DFT results

formula  space group  case  method  remark  result
wurtzite cadmium sulfide  #186  Cd-site Ru, in the growth that favours it most, with chemical potentials relative to the elements of 0 eV for Ru and -0.46 eV for Cd  r2SCAN+rVV10 with HSE06 band edges  not checked against measurements  E_form at the VBM (q = +2) 0.58 eV; E_form at the VBM (q = +1) 1.38 eV; E_form at the VBM (q = 0) 2.66 eV; E_form at the VBM (q = -1) 4.87 eV; E_form (EF at midgap) 2.50 eV
HfZrO4  Cmmm  C on Hf's site, in the growth that favours it most, with chemical potentials relative to the elements of -1.89 eV for C and -9.21 eV for Hf  r2SCAN with HSE06 band edges + a polaron self-interaction correction  the host itself is unstable; the chemical potentials are unsure; not checked against measurements  E_form at the VBM (q = +1) 1.80 eV
zinc-blende GaSb  F-43m  B on Sb's site, in the growth that favours it most, with chemical potentials relative to the elements of 0 eV for B and -0.42 eV for Sb  r2SCAN+rVV10 with HSE06 band edges  an unsure finite-size correction; not checked against measurements  E_form at the VBM (q = -2) 2.26 eV; E_form (EF at midgap) 1.38 eV
ferroelectric lithium niobate  #161  Li-site Mo, in the growth that favours it most, with chemical potentials relative to the elements of 0 eV for Mo and -2.19 eV for Li  r2SCAN with HSE06 band edges  an unsure finite-size correction; not checked against measurements  E_form at the VBM (q = +5) -15.56 eV; E_form at the VBM (q = +4) -12.87 eV; E_form (EF at midgap) -2.99 eV
trigonal Te  P3121  interstitial Ti, in the growth that favours it most, with chemical potentials relative to the elements of -2.5 eV for Ti  r2SCAN+rVV10 with HSE06 band edges  an unsure finite-size correction; a lower state may be missing; the defect may not keep this charge in a larger cell; not checked against measurements  E_form at the VBM (q = +4) 1.59 eV
3C-silicon carbide  #216  C-site La, in the growth that favours it most, with chemical potentials relative to the elements of -1.03 eV for La and -0.01 eV for C  r2SCAN with HSE06 band edges  an unsure finite-size correction; not converged with the cell's size; not checked against measurements  E_form at the VBM (q = +5) 7.55 eV
ferroelectric orthorhombic hafnium oxide  -  O-site As, on the 4a site with 3 Hf + 1 O neighbours at a mean 2.21 Å, in the growth that favours it most, with chemical potentials relative to the elements of -0.22 eV for As and -4.64 eV for O  r2SCAN with HSE06 band edges  an unsure finite-size correction; not checked against measurements  E_form at the VBM (q = +5) -7.21 eV; E_form at the VBM (q = +4) -4.53 eV
monoclinic WO3 (tungsten trioxide)  #14  W-site As, in the growth that favours it most, with chemical potentials relative to the elements of -1.51 eV for As and -5.96 eV for W  r2SCAN with HSE06 band edges  not checked against measurements  E_form at the VBM (q = +2) 0.36 eV; E_form at the VBM (q = 0) 2.76 eV; E_form at the VBM (q = -1) 3.80 eV; E_form at the VBM (q = -3) 10.15 eV; E_form (EF at midgap) 2.25 eV
tetragonal ordered Ge0.25Si0.75  #115  Fe interstitial, an ordered alloy, in the growth that favours it most, with chemical potentials relative to the elements of -0.84 eV for Fe  r2SCAN with HSE06 band edges  a lower state may be missing; the defect may not keep this charge in a larger cell; not checked against measurements  E_form at the VBM (q = +2) 2.61 eV; E_form at the VBM (q = -1) 3.97 eV
rutile tin dioxide  #136  Sn-site Nb, in the growth that favours it most, with chemical potentials relative to the elements of -3.22 eV for Nb and 0 eV for Sn  r2SCAN with HSE06 band edges + a polaron self-interaction correction  not checked against measurements  E_form at the VBM (q = 0) 0.09 eV
B-tantalum pentoxide  -  Ta-site Re, with the pure elements as reservoirs  HSE06  a hybrid suits this metal reservoir poorly; not checked against measurements  E_form at the VBM (q = -2) 13.17 eV; E_form at the VBM (q = -3) 17.76 eV
tungstenite (tungsten disulfide)  #194  W-site Sc, in the growth that favours it most, with chemical potentials relative to the elements of -5.54 eV for Sc and -2.74 eV for W  r2SCAN+rVV10 with HSE06 band edges  the defect may not keep this charge in a larger cell; not checked against measurements  E_form at the VBM (q = +1) 3.11 eV
monoclinic ZrO2  P21/c  Cd on Zr's site, in the growth that favours it most, with chemical potentials relative to the elements of -1.42 eV for Cd and -9.04 eV for Zr  r2SCAN with HSE06 band edges  not checked against measurements  E_form at the VBM (q = 0) 3.52 eV; E_form at the VBM (q = -2) 5.87 eV; E_form (EF at midgap) 0.66 eV
zinc-blende GaP  F-43m  interstitial Mo, in the growth that favours it most, with chemical potentials relative to the elements of -0.47 eV for Mo  r2SCAN with HSE06 band edges  a lower state may be missing; an unsure finite-size correction; not checked against measurements  E_form at the VBM (q = +4) 3.68 eV; E_form at the VBM (q = +3) 3.21 eV
zinc-blende BP  F-43m  Y on B's site, in the growth that favours it most, with chemical potentials relative to the elements of -3.71 eV for Y and -0.92 eV for B  r2SCAN with HSE06 band edges  not converged with the cell's size; not checked against measurements  E_form at the VBM (q = +2) 6.68 eV; E_form at the VBM (q = +1) 7.00 eV; E_form at the VBM (q = 0) 7.96 eV; E_form (EF at midgap) 7.96 eV
alpha-alumina  #167  Mo interstitial, with the pure elements as reservoirs  HSE06  a lower state may be missing; an unsure finite-size correction; a hybrid suits this metal reservoir poorly; not checked against measurements  E_form at the VBM (q = +6) -7.81 eV
ζ-niobium pentoxide  -  Nb-site Sb, in the growth that favours it most, with chemical potentials relative to the elements of -1.87 eV for Sb and -6.83 eV for Nb  r2SCAN with HSE06 band edges  not checked against measurements  E_form at the VBM (q = 0) 0.11 eV; E_form (EF at midgap) 0.11 eV
rhombohedral aluminum fluoride  -  Al-site Fe, in the growth that favours it most, with chemical potentials relative to the elements of -0.47 eV for Fe and -5.44 eV for Al  r2SCAN with HSE06 band edges  not checked against measurements  E_form at the VBM (q = +2) -2.00 eV; E_form at the VBM (q = +1) -1.28 eV; E_form at the VBM (q = 0) 0.31 eV; E_form at the VBM (q = -1) 7.14 eV; E_form (EF at midgap) 0.31 eV
hexagonal lanthanum oxide  -  La-site Ti, with the pure elements as reservoirs  HSE06  an unsure finite-size correction; a hybrid suits this metal reservoir poorly; not checked against measurements  E_form at the VBM (q = -5) 27.13 eV
ZrSiO4  I41/amd  As on Zr's site, in the growth that favours it most, with chemical potentials relative to the elements of -1.15 eV for As and -8.81 eV for Zr  r2SCAN with HSE06 band edges  not checked against measurements  E_form at the VBM (q = +1) 1.66 eV; E_form at the VBM (q = -1) 5.46 eV; E_form (EF at midgap) 2.23 eV
Si2ON2  Cmc21  H on N's site, in the growth that favours it most, with chemical potentials relative to the elements of -0.71 eV for H and -2.3 eV for N  r2SCAN with HSE06 band edges  not checked against measurements  E_form at the VBM (q = +2) -0.41 eV; E_form at the VBM (q = +1) 2.03 eV; E_form at the VBM (q = 0) 3.60 eV; E_form at the VBM (q = -1) 8.68 eV; E_form at the VBM (q = -2) 13.62 eV; E_form (EF at midgap) 3.60 eV
alpha-gallium oxide  -  O-site Cl, in the growth that favours it most, with chemical potentials relative to the elements of -1.77 eV for Cl and -3.34 eV for O  r2SCAN with HSE06 band edges  not converged with the cell's size; not checked against measurements  E_form at the VBM (q = +1) -0.76 eV; E_form (EF at midgap) 1.56 eV
zincblende zinc selenide  #216  Ti interstitial, in the growth that favours it most, with chemical potentials relative to the elements of -0.95 eV for Ti  r2SCAN with HSE06 band edges  a lower state may be missing; an unsure finite-size correction; not checked against measurements  E_form at the VBM (q = +4) -0.81 eV; E_form at the VBM (q = +3) -0.64 eV
cubic C (carbon)  #227  Ag interstitial, in the growth that favours it most, with chemical potentials relative to the elements of 0 eV for Ag  r2SCAN with HSE06 band edges  a lower state may be missing; not converged with the cell's size; not checked against measurements  E_form at the VBM (q = +1) 22.96 eV; E_form at the VBM (q = 0) 25.11 eV; E_form at the VBM (q = -1) 28.73 eV; E_form (EF at midgap) 25.11 eV